First-principles data

Sn2BiTaO6 [R3], Ga substituting for Sn (site 2 of 2), 1 in 8 by DFT (LDA) (remark: doubtful: the moment doesn't fit the electron count, so bands are partly filled on this k-mesh) -> total spin magnetic moment of the cell 0.749 Bohr magnetons, maximum spin magnetic moment on a single atom 0.229 Bohr magnetons
ZrSe₂I₂, P replacing Se (site 1 of 2) in a sheet, 1 in 12 by WC -> total spin magnetic moment of the cell 1 Bohr magnetons, maximum spin magnetic moment on a single atom 0.340 Bohr magnetons
ordered Mg₀.₄Zn₀.₆Se₀.₄Te₀.₆ [Cm], In replacing Zn (site 1 of 3), 1 in 9 by PBEsol+D3(BJ) (remark: doubtful: the moment doesn't fit the electron count, so bands are partly filled on this k-mesh) -> total spin magnetic moment of the cell 0.877 Bohr magnetons, maximum spin magnetic moment on a single atom 0.172 Bohr magnetons
hexagonal ZnIn₂S₄ [P3̄m1], Pb replacing In (6-fold site), 1 in 12 by r²SCAN+D3(BJ) (remark: doubtful) -> total spin magnetic moment of the cell 1 Bohr magnetons